Computed values

| Crystal | Case | Method | Remark | Result |
|---|---|---|---|---|
| amorphous In-Zn oxide (In:Zn = 1:2) | 11 O atoms (those within 4 Å of the defect) at interstitial H (charge -1; as H on metal; nearest metals Zn at 1.5 Å, In at 2.2 Å, Zn at 2.5 Å, In at 2.6 Å and Zn at 2.8 Å) | r2SCAN | not checked against measurements; a learned potential made the glass; usually not the lowest form at this charge; includes a lasting rearrangement of the glass; without the cell's charged background, about 0.2 eV higher per unit of positive charge | mean O 1s ΔBE (initial state, same atoms, defective minus defect-free) -0.07 eV |
| a-Al2O3/a-InGaZnO4 stack | model's 4 O atoms bonded to three In and one Zn in the amorphous InGaZnO4 in a stack | PBEsol on HSE06 geometries | atoms' shifts narrowly missed their lab check; one small model of the interface | average initial-state binding-energy shift ΔE_B of the O 1s level from its mean in the interior of the amorphous InGaZnO4 -0.04 eV; initial-state O 1s XPS shift (minimum, referenced to the average peak position inside the amorphous InGaZnO4 film) -0.23 eV; max. initial-state O 1s BE shift (vs. mean BE inside the a-InGaZnO4) 0.08 eV |
| amorphous In-Ga-Zn oxide (In:Ga:Zn = 2:2:1) | 98 O atoms, defect-free, quenched sample 3 | r2SCAN | not checked against measurements; a learned potential made the glass | mean initial-state ΔE_B(O 1s) for the 5 sites with 3 In + 1 Zn coordination (zero at the mean of all O sites) 0.06 eV; mean initial-state ΔE_B(O 1s) for the 14 sites with 1 In + 2 Ga coordination (zero at the mean of all O sites) 0.05 eV; mean O 1s core-level binding-energy shift for the 9 sites with 1 In, 2 Ga and 1 Zn nearest neighbors (initial state, relative to the mean of all O sites) 0.24 eV; mean O 1s core-level binding-energy shift for the 12 sites with 1 In, 1 Ga and 1 Zn nearest neighbors (initial state, relative to the mean of all O sites) -0.13 eV |
| InGaZnO4 (amorphous, low density, 4.75 g/cm³) | 11 O atoms (those within 4 Å of the defect) at interstitial H (charge -1; as H on metal; nearest metals Ga at 1.6 Å, In at 2.3 Å, Zn at 2.7 Å, Ga at 3.0 Å and Ga at 3.0 Å) | r2SCAN | not checked against measurements; a learned potential made the glass; usually not the lowest form at this charge; includes a lasting rearrangement of the glass; without the cell's charged background, about 0.2 eV higher per unit of positive charge | mean O 1s ΔBE (initial state, same atoms, defective minus defect-free) -0.24 eV |
| amorphous oxide with a metal composition of In:Ga:Zn = 10:1:1 | 12 non-hydroxyl O atoms (those within 4 Å of the defect) at interstitial H (charge -1; as a hydroxyl; nearest metals In at 2.6 Å, In at 2.6 Å, In at 2.6 Å, In at 2.7 Å and In at 3.4 Å) | r2SCAN | not checked against measurements; a learned potential made the glass; it may ionize in a larger cell; metals trap two of the electrons, and in HSE06 such forms are almost never as stable as charge +1; without the cell's charged background, about 0.2 eV higher per unit of positive charge | mean O 1s ΔBE (initial state, same atoms, defective minus defect-free) -0.07 eV |
| a-In-Zn-O (cation ratio In:Zn = 1:1) | 10 non-hydroxyl O atoms (those within 4 Å of the defect) at interstitial H (charge +1; as a hydroxyl; nearest metals Zn at 2.5 Å, Zn at 2.5 Å, In at 2.8 Å, In at 2.9 Å and In at 3.1 Å) | r2SCAN | not checked against measurements; a learned potential made the glass; without the cell's charged background, about 0.2 eV higher per unit of positive charge | mean O 1s ΔBE (initial state, same atoms, defective minus defect-free) 0.10 eV |
| amorphous oxide with a metal composition of In:Ga:Zn = 1:1:2 | 12 O atoms (those within 4 Å of the defect) at interstitial H (charge -1; as H on metal; nearest metals Zn at 1.7 Å, In at 1.9 Å, Zn at 2.3 Å, Zn at 2.9 Å and Ga at 3.1 Å) | r2SCAN | not checked against measurements; a learned potential made the glass; usually not the lowest form at this charge; includes a lasting rearrangement of the glass; without the cell's charged background, about 0.2 eV higher per unit of positive charge | mean O 1s ΔBE (initial state, same atoms, defective minus defect-free) -0.10 eV |
| amorphous oxide with a metal composition of In:Ga:Zn = 2:1:1 | 9 non-hydroxyl O atoms (those within 4 Å of the defect) at interstitial H (charge -1; as a hydroxyl; nearest metals In at 2.5 Å, Zn at 2.5 Å, In at 2.6 Å, In at 2.6 Å and Zn at 2.7 Å) | r2SCAN | not checked against measurements; a learned potential made the glass; metals trap two of the electrons, and in HSE06 such forms are almost never as stable as charge +1; without the cell's charged background, about 0.2 eV higher per unit of positive charge | mean O 1s ΔBE (initial state, same atoms, defective minus defect-free) -0.11 eV |